Calculated properties

## H4Li2Zn (Pnma)
r2SCAN results
nearest-neighbour bond length d(Zn–H): 1.60 Å
nearest-neighbour bond length d(Li–H): 1.96 Å